Simulation summary

| Crystal | Space group | Theory | Result |
|---|---|---|---|
| Pu2Cl2F3 | C2/m | DFT-r2SCAN | a-axis hole effective mass 7.8 m_e |
| monoclinic C$_{18}$H$_6$Br$_2$N$_2$O$_2$ | P2$_1$/c | r2SCAN+rVV10 | a-axis hole effective mass 1.1 m_e; effective mass of holes in the b direction 2.5 m_e |